First-principles data

| formula | space group | system | theory | remark | result |
|---|---|---|---|---|---|
| gaseous MnOCl2 | - | name: dichlorooxomanganese | binary-encounter-Bethe (BEB) theory on Hartree-Fock orbitals with an ωB97M-V threshold | not checked against measurements; its ionization threshold is unsure | total electron-impact ionization cross section at 12 eV 0.0264 Å² |
| bare α-Al2O3(0001) | - | surface Al atom (bonded to 5 O; 0.7 Å below the adsorbate-free surface's top heavy atom) beside intact adsorbed SnCl4, coverage 0.73 per nm² | r2SCAN on r2SCAN+rVV10 geometries | partly dissociated, with a bond stretched by over 18%; at best metastable, as a reacted form is lower | Bader charge of Al (ground state) 2.48 e; Bader charge of Al (with the core hole, counting its charge) 2.92 e |
| ligand redistribution Sn(CH3)2Cl2(g) + Al(CH3)3(g) → Sn(CH3)3Cl(g) + Al(CH3)2Cl(g) | - | - | transition-state theory with Eckart tunneling on PW6B95-D3(BJ)//ωB97X-D3(BJ) | not checked against measurements; overstated, as the saddle lies below the reactants | log10 of the rate constant in cm³ molecule⁻¹ s⁻¹ (100 °C, high-pressure limit) -16.0; log10 of the rate constant in cm³ molecule⁻¹ s⁻¹ (200 °C, high-pressure limit) -15.8; log10 of the rate constant in cm³ molecule⁻¹ s⁻¹ (300 °C, high-pressure limit) -15.7; log10 of the rate constant in cm³ molecule⁻¹ s⁻¹ (400 °C, high-pressure limit) -15.5 |
| diamond cubic silicon | - | Co-C pair (Co_i–C_Si), net magnetization 2 μB (q = +1), 1 μB (q = 0) | HISS | the pair isn't bound at some charges; such values missed their lab check | relaxation energy (charge +1, from the geometry of charge 0) 0.35 eV; Huang Rhys factor (charge +1, from the geometry of charge 0) 15; effective phonon energy (charge +1, along the +1/0 configuration coordinate) 23 meV; relaxation energy (charge 0, from the geometry of charge +1) 0.39 eV; Huang Rhys factor (charge 0, from the geometry of charge +1) 15; effective phonon energy (charge 0, along the +1/0 configuration coordinate) 26 meV |
| Si dangling bond with three N back-bonds plus an added S atom near the interface between SiO2 and Si3N4 | - | 6.8 Å from interface 1 on the amorphous Si3N4 side | HSE06 hybrid DFT | one site in one model; a metastable level; the glass itself may hold the carrier; a lower structure may be missing; the passivant also bonds to other atoms; this method missed its lab check | transition level above valence band of amorphous Si3N4 (-1/-2) 3.51 eV |
| RuTi | Pm-3m | Be on Ti's site, rich limits set by the pure elements or spontaneous vacancies, ignoring other compounds | PBEsol on r2SCAN geometries | not checked against measurements; may not be converged with the cell's size | solution energy (Ru-rich, Be from bulk Be) -0.62 eV; solution energy (Ti-rich, Be from bulk Be) 0.89 eV |
| MoO2Cl2* → MoO2Cl* + Cl* on Mo-precovered, Si-terminated Mo3Si(110) (17.7 Mo/nm²) | - | slab area 1.35 × 10⁻¹⁴ cm² per cell | r2SCAN+rVV10//rev-vdW-DF2 | the same calculation in rev-vdW-DF2 missed its lab check on clean surfaces' barriers; the clean surface's value is doubtful | energy of the transition state less that on the clean surface, both relative to the gas -5.16 eV |
| bare Cu(111) surface | - | C atom (in C2H6N; bonded to 3 H and N; one of 4 alike) of the adsorbed product of the step Ti(NMe2)3* → Ti(NMe2)2* + NMe2* (earlier: Ti(NMe2)4 dissociates at its bond to NMe2), θ = 1.14 nm⁻² | r2SCAN ΔSCF on r2SCAN+rVV10 geometries | not checked against measurements; the product may have lower forms | core-level C 1s binding-energy shift (relative to C bonded to 3 H and N in gaseous Ti(NMe2)4, a mean over 8 such atoms, after adding the adsorbate-free surface's work function) -0.80 eV; initial-state part of the C 1s shift (relative to C bonded to 3 H and N in gaseous Ti(NMe2)4, a mean over 8 such atoms, after adding the adsorbate-free surface's work function) 1.40 eV; final-state (screening) part of the C 1s shift (relative to C bonded to 3 H and N in gaseous Ti(NMe2)4, a mean over 8 such atoms, after adding the adsorbate-free surface's work function) -2.20 eV |